{"formula": "MnS6F2", "sg": "#12", "case": "biaxial ε∥ = -3.6%, (010) plane", "xc": "r²SCAN+rVV10", "net magnetization [μB per atom]": 0.56}
{"formula": "Mn3Si", "sg": "Pm-3n", "case": "spins ferromagnetic", "xc": "MS-B86bl", "net magnetization [μB per atom]": 0.54}
{"formula": "Fe3Pt12Al", "sg": "#123", "case": "ε_biax = +2.25% in the (001) plane, all other strains zero", "xc": "DFT (r2SCAN)", "net magnetization [μB per atom]": 0.34}
{"formula": "Rb2AgHoF6", "sg": "#87", "xc": "mBEEF", "net magnetization [μB per atom]": 0.40}
{"formula": "Ba2RuNbO6", "sg": "#139", "xc": "DFT (r2SCAN)", "net magnetization [μB per atom]": 0.10}
{"formula": "MnAlBSnO6", "sg": "#146", "case": "using the HgAlBSnO6 cell parameters", "xc": "hybrid DFT (HSE06)", "net magnetization [μB per atom]": 0.50}
{"formula": "Ti2Mn2Ir2GaSi", "sg": "#21", "case": "parallel spins", "xc": "SOGGA11", "net magnetization [μB per atom]": 0.09}
{"formula": "CaMn2Sb2", "sg": "#164", "case": "biaxial ε∥ = +2%, (0001) plane", "xc": "DFT (LDA)", "remark": "not the ground state", "net magnetization [μB per atom]": 1.47}
{"formula": "Ruddlesden-Popper Sr2FeO4", "case": "90° spiral magnetic order", "xc": "hybrid DFT (HSE06)", "net magnetization [μB per atom]": 0.00}
{"formula": "Cu2MnZrS4", "sg": "#42", "xc": "DFT (r2SCAN)", "net magnetization [μB per atom]": 0.00}
{"formula": "Mg5Ni3O8", "sg": "#166", "case": "up-up-down spin configuration", "xc": "PBEsol+SOC", "net magnetization [μB per atom]": 0.12}
{"formula": "Co3Ga", "sg": "#225", "xc": "PBEsol+SOC", "net magnetization [μB per atom]": 1.01}